* Mg2Pt3O8 (magnesium platinum oxide) (space group P63mc): r²SCAN E_f -1.3 eV per atom
* ZnSrOTe (space group P3m1), carriers: holes: PBEsol, with HSE06's band energies ρ_acoustic/ρ_total for holes, to the nearest 5% 10 %, hole density-of-states effective mass (HSE06 bands) 0.48 m0
* In2Rh2NbTaLi2 (space group I-42d): HSEsol cell volume per atom 15 A^3/atom
* Cu-Be compound Cu7Be6 (space group R-3m): r²SCAN cell volume per atom 10 A^3/atom
* ScMgAu2 (space group Fm-3m): r²SCAN crystallographic density D_x 10.49 g/cc, energy relative to competing phases -19 meV/atom, energy of cohesion 3.91 eV per atom, DOS at the Fermi level 0.47 per eV per atom
* La2Zn6Si3 (space group P-62m): r²SCAN bulk modulus B_0 87 GPa
* Cs-Y-Bi compound Cs2YBi (space group Cmcm), start: r²SCAN: G0W0 from r2SCAN G0W0 quasiparticle lifetime of electrons 2 eV above the Fermi level 2.0 fs, inelastic mean free path of electrons at 2 eV from one-shot GW 0.6 nm, τ_h at 2 eV (G₀W₀) 4.5 fs, inelastic mean free path (IMFP) of 2 eV holes from G₀W₀ 1.0 nm, inelastic mean free path of electrons at 5 eV from one-shot GW 0.2 nm
* Ge2ON2 (space group Cmc21): r²SCAN net magnetic moment μ 0.0 μB/atom
* Pt2Cu5Ge (platinum copper germanide) (space group Pbam): r²SCAN E_f -0.2 eV per atom
* pyrargyrite (Ag3SbS3): r2SCAN+rVV10 modulus of elasticity in shear 6 GPa, elastic modulus (E) 18 GPa
* LiV2O4 (space group Fd-3m): r²SCAN spectral bandwidth of optical hyperbolicity 0.00 eV, CIELAB chroma 16, lightness in CIE L*a*b* colour space 35, color coordinate a* -5, b* -15, solar absorption efficiency of a flat surface 75 %
* CsSb2I7 (space group Fmm2): r2SCAN+rVV10 net magnetic moment μ 0.0 μB/atom